DFT results

crystal & system & method & remark & NQCC C_Q for Ga-71 [MHz] & η (EFG) \\
\hline
a-InGaZnO₄ at a low density of 5.24 g/cm³ & Ga atom (bonded to 5 O; 2.46 Å from the defect) at interstitial H (charge +1; as a hydroxyl; nearest metals Ga at 2.4 Å, Ga at 2.5 Å, Ga at 2.5 Å, Ga at 2.6 Å and Zn at 2.8 Å) & r²SCAN & such values missed their lab check; a learned potential made the glass & -12.9 & 0.55 \\